Computed values

Mg at the Ir/TaN coincidence phase boundary, (111) plane of Ir against the Ta-terminated (0001) plane of WC-type TaN (one solute atom per 1.02 nm², matched at 16:13 surface cells, rotated by 13.9°, TaN strained by 2.7% and 2.7%) was studied in r²SCAN (remark: not checked against measurements; an idealized interface, with no sites tried inside the TaN; the host has moments that may be an artifact; the conductor would break within itself first), where its free-surface segregation energy from a substitutional site in bulk Ir (negative if bound) (solute on the Ir fracture surface) equals -0.92 eV.
Within r²SCAN, Si at the Σ5 (210)[001] symmetric tilt grain boundary in fcc Ir (one solute atom per 0.83 nm²) (remark: not checked against measurements; the fracture surfaces are metastable) is found to have a free-surface segregation energy from a substitutional site in bulk Ir (negative if bound) (solute at its most stable site on either fracture surface) of -1.97 eV.
Within r²SCAN, Ru at the Ir(111)/TiN(001) coincidence interface (one solute atom per 1.02 nm², matched at 16:11 surface cells, rotated by 4.3°, TiN strained by 3.6% and 0.3%) (remark: not checked against measurements; an idealized interface, with no sites tried inside the TiN) is found to have a free-surface segregation energy from a substitutional site in bulk Ir (negative if bound) (solute on the Ir fracture surface) of -0.10 eV.
ruthenium segregated at the Ir(111)∥N-terminated wz-AlN(000-1) coincidence interface (one solute atom per 0.77 nm², matched at 4:3 surface cells, rotated by 30°, AlN strained by 1% and 1%) was studied in r²SCAN (remark: not checked against measurements; an idealized interface, with no sites tried inside the AlN; the fracture surfaces are metastable), where its free-surface segregation energy from a substitutional site in bulk Ir (negative if bound) (solute on the Ir fracture surface) equals -0.01 eV.